Calculated properties

According to r2SCAN ΔSCF, an In atom (with a share of the trapped electrons; neighbours O at 2.16, 2.33, 2.41 and 2.51 Å; nearest metal In at 2.86 Å; 2.0 Å from the defect) at an O vacancy holding one H (charge -1; as H on metal; the missing O was bonded to 3 In and 1 Zn; nearest metals In at 2.0 Å, In at 2.0 Å, Zn at 2.3 Å, In at 2.5 Å and In at 3.7 Å) in amorphous indium gallium zinc oxide with an atomic ratio of In:Ga:Zn = 5:1:3 (remark: not checked against measurements; a learned potential made the glass; it may ionize in a larger cell; metals trap two of the electrons, and in HSE06 such forms are almost never as stable as charge +1; without the cell's charged background, about 0.2 eV higher per unit of positive charge) has an In 3d XPS binding energy shift vs. the mean over In atoms in the defect-free film of -0.37 eV. According to r2SCAN ΔSCF, an In atom (neighbours O at 2.19, 2.23, 2.23, 2.29 and 2.42 Å; H at 1.78 Å; nearest metal Zn at 2.94 Å; 1.78 Å from the defect) at an O vacancy holding one H (charge -1; as H on metal; the missing O was bonded to 4 In; nearest metals In at 1.7 Å, In at 1.9 Å, In at 2.6 Å, In at 2.6 Å and In at 4.0 Å) in amorphous indium gallium zinc oxide with an atomic ratio of In:Ga:Zn = 10:1:1 (remark: not checked against measurements; a learned potential made the glass; it may ionize in a larger cell; metals trap two of the electrons, and in HSE06 such forms are almost never as stable as charge +1; without the cell's charged background, about 0.2 eV higher per unit of positive charge) has an In 3d XPS binding energy shift vs. the mean over In atoms in the defect-free film of -0.01 eV.